{"compound": "Ta cluster (n = 4) deposited on α-cristobalite SiO2(101) with 4.9 Q³ (single) silanols per nm²", "system": "most stable configuration found, no reaction with the surface", "method": "HSE06+D3(BJ)//r2SCAN+rVV10", "remark": "the same calculation in r2SCAN+rVV10 missed its lab check; rests on an intact structure that is metastable against reacting with the surface", "binding energy per atom against isolated adatoms (positive if bound) [eV]": 3.23, "binding energy per atom against free atoms (positive if bound) [eV]": 4.38, "energy to split into adsorbed clusters of 2 and 2 atoms [eV]": 5.73}
{"compound": "Cu_3 on F-terminated Si(100)-(2×1), one F per dimer atom", "system": "lowest-energy configuration found, surface reaction allowed", "method": "DFT (PBEsol)", "remark": "the same calculation in r2SCAN+rVV10 missed its lab check; an atom lies within the surface; includes the cost of raising sunken adatoms to the surface; it reacts with the surface, and a lower structure may well be missing", "binding energy per atom against isolated adatoms (positive if bound) [eV]": 0.24}
{"compound": "Ta 5-atom cluster supported on TiN(111) with a complete O layer occupying the next layer of N sites", "system": "most stable configuration found, no reaction with the surface", "method": "r2SCAN+rVV10", "remark": "this method missed its lab check; a larger cell may hold a lower, longer shape; rests on an intact structure that is metastable against reacting with the surface; an idealized termination", "binding energy per atom against isolated adatoms (positive if bound) [eV]": 0.12, "energy per atom relative to the bulk metal [eV]": 2.35, "binding energy per atom against free atoms (positive if bound) [eV]": 5.95, "energy to split into adsorbed clusters of 3 and 2 atoms [eV]": 3.12}